{"formula": "Ba6PSe2Cl3", "sg": "C2/m, #12", "xc": "r2SCAN+rVV10", "electrons per atom (filled shells, Cl 3p)": 5.8, "band centre from the Fermi level (filled shells, Cl 3p) [eV]": -6.66}
{"formula": "Ba2GdO4", "sg": "I4/mmm, #139", "xc": "r2SCAN", "absorption of a small sphere in water (400 to 700 nm) [μm²/μm³]": 10, "absorption of a small sphere in water (700 to 1350 nm) [μm²/μm³]": 20}
{"formula": "LiBr7", "sg": "P-1, #2", "xc": "r2SCAN+rVV10", "mean Bader charge (Li) [e]": 0.91, "mean Bader charge (Br) [e]": -0.13}
{"formula": "TaNiTe5", "sg": "Cmcm, #63", "xc": "r2SCAN+rVV10", "colour CIELAB (L*)": 72, "colour CIELAB (a*)": 2, "colour CIELAB (b*)": 7, "colour CIELAB (C*)": 7}
{"formula": "Ba2NbVO6", "sg": "I4/mmm, #139", "xc": "r2SCAN+U", "mean Bader basin volume (Ba) [Å³]": 20.8, "mean Bader basin volume (Nb) [Å³]": 8.9, "mean Bader basin volume (V) [Å³]": 8.0, "mean Bader basin volume (O) [Å³]": 12.4}
{"formula": "KBe2ScF8", "sg": "C2/m, #12", "xc": "r2SCAN", "volume [Å³/atom]": 14}
{"formula": "Ca3Pa2MgP6", "sg": "C2/m, #12", "xc": "r2SCAN", "mean electron mass [m_e]": 0.81}
{"formula": "La2PdN2", "sg": "I4/mmm, #139", "xc": "r2SCAN", "mean Bader basin volume (La) [Å³]": 19.6, "mean Bader basin volume (Pd) [Å³]": 22.6, "mean Bader basin volume (N) [Å³]": 13.9}
{"formula": "Hf2Co3Ni", "sg": "R-3m, #166", "xc": "r2SCAN", "states at the Fermi level per eV per atom of its element (Hf 5d)": 0.63, "states at the Fermi level per eV per atom of its element (Co 3d)": 0.69, "states at the Fermi level per eV per atom of its element (Ni 3d)": 0.35}
{"formula": "CsVP2O7", "sg": "P21/c, #14", "xc": "r2SCAN+U shifted to the HSE06 gap", "refractive index at long wavelengths": 1.68, "electronic permittivity": 2.82, "refractive index at 589 nm": 1.70, "birefringence at long wavelengths": 0.048, "birefringence at 589 nm": 0.056, "Abbe number": 32}
{"formula": "AcIBr2", "sg": "Cmcm", "xc": "r2SCAN+rVV10", "field gradient Vzz (Ac) [×10²¹ V/m²]": 12.6, "field gradient's asymmetry (Ac)": 0.41, "field gradient Vzz (I) [×10²¹ V/m²]": -23.7, "field gradient's asymmetry (I)": 0.59, "quadrupole coupling size (I) [MHz]": 395, "highest NQR line (I) [MHz]": 112}
{"formula": "BaBiS2F", "sg": "P4/nmm, #129", "xc": "r2SCAN shifted to the HSE06 gap+SOC", "refractive index at long wavelengths": 3.44, "electronic permittivity": 11.8, "refractive index at 589 nm": 3.68, "birefringence at long wavelengths": 1.213, "birefringence at 589 nm": 1.198, "onset of direct absorption at 1 per μm [eV]": 0.85}